- ordered Mo0.5W0.5Ir2Cd (No. 123): PET-OMat-S (machine-learned potential) (remark: without LO-TO splitting) ω_max(Γ) 217 1/cm
- intermetallic Ta4Nb3W (No. 123), -1.6% uniaxial strain along [100]: PBEsol mean density of states in a window of roughly ±0.2 eV centred on EF 1.228 states/eV per atom, total energy per atom referenced to zero strain 2.741 meV/atom, stress along the uniaxial loading direction (positive for tension) -2.762 GPa
- HgPb3STe3 (No. 160): PBEsol cell parameter a 4.398 Å, c 42.61 Å, D_calc 8.634 g/cm³, average nearest-neighbor distance ⟨dNN⟩ 3.050 Å
- intermetallic Sc4FeZn3 (No. 123): r2SCAN (remark: without LO-TO splitting) ω_max(Γ) 300 1/cm
- BaCF (No. 12): r2SCANh calculated Eg (direct) 4.554 eV
- lanthanum cerium copper oxide (La3CeCu2O8) (No. 38), at 2 GPa: PBEsol largest single-site spin moment (m_max) 0.053 Bohr magnetons
- Heusler GaRu2Ti (No. 225): PET-OMat-S (machine-learned potential) longitudinal wave velocity of the polycrystalline aggregate 5.824 km s⁻¹, transverse elastic wave velocity in the polycrystal 2.974 km s⁻¹, θD from the mean sound velocity 409.5 K
- Ti3WCu3 (R3m): EAM (force field) mean atomic volume 15.6 Å³/atom
- ordered IrSnSe0.5S0.5 (No. 7), +1.2% biaxial strain in the (010) plane: PBEsol total energy per atom referenced to zero strain 4.662 meV/atom, mean in-plane stress σ∥ (positive = tensile) 3.166 GPa
- WCrSi4C6 (P3m1), +2.4% biaxial strain in the (0001) plane: HSE06 calculated band gap 0.00 eV
- CuNpNO (No. 129): PBEsol mean density of states in a window of roughly ±0.2 eV centred on EF 1.482 states/eV per atom, spin polarization near the Fermi level 99.66 %, largest single-site spin moment (m_max) 2.623 Bohr magnetons
- vanadium sulfide (V5S4) (No. 87), +1% uniaxial strain along [001]: PBEsol mean density of states in a window of roughly ±0.2 eV centred on EF 0.637 states/eV per atom, total energy per atom referenced to zero strain 0.972 meV/atom, stress along the uniaxial loading direction (positive for tension) 2.373 GPa
- lanthanum nickel arsenide (LaNiAs2) (No. 129), +2% biaxial strain in the (001) plane: PBEsol+DMFT calculated band gap 0.00 eV
- Mo3Se2S2Te2 (Cm), at 3 GPa: r2SCAN+rVV10 (remark: doubtful) electron effective mass 0.59 mₑ
- Hf4CoP (P4/mcc): r2SCAN mean density of states in a window of roughly ±0.4 eV centred on EF 0.828 states/eV per atom
- ordered CdSnSb1.5P0.5 (No. 5): HSE06 electron effective mass 0.03 mₑ
- nickel platinum germanide (NiPtGe4) (No. 18): PBEsol mean density of states in a window of roughly ±0.4 eV centred on EF 0.374 states/eV per atom, GH 53.74 GPa, VRH-averaged elastic modulus E 141.2 GPa, Hill-averaged Poisson ratio 0.314, longitudinal wave velocity of the polycrystalline aggregate 4.635 km s⁻¹, transverse elastic wave velocity in the polycrystal 2.415 km s⁻¹
- intermetallic FeCo10Ni (No. 25), at 5 GPa: r2SCAN magnetic moment 1.70 Bohr magnetons per atom
- intermetallic HfPdNiAl (No. 164): r2SCAN enthalpy of formation -0.75 eV/atom
- C7H5Br2NO2 (No. 2): RS-DDH calculated band gap 4.89 eV
- SbS (No. 164), +1% biaxial strain in the (0001) plane, other dimensions held: PBEsol+D3 (remark: doubtful: it relaxed to a cell whose proportions differ from the given one's by over 8%) total energy per atom referenced to zero strain 2.135 meV/atom, mean in-plane stress σ∥ (positive = tensile) 1.361 GPa
- Hf5ZrSn2Ge (Amm2), -1.2% uniaxial strain along [010]: PBEsol mean atomic volume 20.7 Å³/atom
- niobium manganese selenide (Nb2MnSe4) (No. 12), spins alternating (010) planes: PBEsol D_calc 6.926 g/cm³, average nearest-neighbor distance ⟨dNN⟩ 2.559 Å
- rubidium rhodium oxide (Rb3RhO4) (No. 139), on the lattice of Cs3RhO4: r2SCAN magnetic moment 0.25 Bohr magnetons per atom
- gold lead germanide (Au5PbGe) (No. 123): MACE-MPA-0 (machine-learned potential) enthalpy of formation 0.03 eV/atom
- molybdenum tin telluride (MoSnTe4) (No. 36), on the lattice of ZrSnTe4: rev-vdW-DF2 magnetic moment 0.12 Bohr magnetons per atom
- yttrium cobalt tungsten oxide (Y2CoWO6) (No. 148): r2SCAN (remark: doubtful: the run may have ended in a false, metastable or unconverged electronic or spin state) magnetic moment 0.11 Bohr magnetons per atom
- intermetallic MgTaRuIr (No. 216): r2SCAN mean atomic volume 15.2 Å³/atom
- RbCaSbCl6 (P312): PBEsol enthalpy of formation -1.71 eV/atom
- CoSnCl6 (R-3): N12 enthalpy of formation -0.66 eV/atom
- cesium zinc cobalt hydride (CsZnCoH6) (No. 149): SevenNet-0+D3(BJ) (machine-learned potential) (remark: without LO-TO splitting) ω_max(Γ) 1728 1/cm
- AuS2Br (No. 20): LDA electron effective mass 0.34 mₑ